| compound | space group | system | method | remark | result | expt. |
|---|---|---|---|---|---|---|
| alpha-SnO | P4/nmm | La on Sn's site | HSE06 + a hydrogenic model with r2SCAN's band mass | an unsure finite-size correction; less sure for a partly filled d or f shell; this method missed its lab check | (1+/0) defect level above the top of the valence band 0.33 eV; (1+/0) defect level below the bottom of the conduction band 0.01 eV | - |
| monoclinic ZrO2 | P21/c | Cr_Zr, in its lowest form at each charge | DD-r2SCAN | not checked against measurements | (1-/2-) defect level above the top of the valence band 4.95 eV; shift per unit pressure of the (-1/-2) defect level measured from the valence band edge, E_T − E_V 35 meV/GPa; linear pressure coefficient of E_CBM − ε(-1/-2) -33 meV/GPa | - |
| alpha-quartz SiO2 | P3221 | P_O, net spin 0 μB at charge +3 and 1 μB at charge +2 | HSE06 | it has rearranged away from the named sites; one charge is never the lowest (negative U); an unsure charge correction | (3+/2+) defect level above the top of the valence band 1.27 eV; (3+/2+) defect level below the bottom of the conduction band 6.56 eV | - |
| corundum-type Ga2O3 | - | Mg_Ga | r2SCAN with HSE06 band edges + a polaron self-interaction correction | a charge may not be stable; the host's gap may be too narrow; the carriers probably lie mostly on the host's atoms; this method missed its lab check | (0/1-) defect level above the top of the valence band 1.02 eV; (0/1-) defect level below the bottom of the conduction band 3.62 eV | Ga2O3 (β, C2/m): defect level above the valence band 1.05 eV (for Mg, acceptor, peak specific to Mg doping, approximate, PICTS) |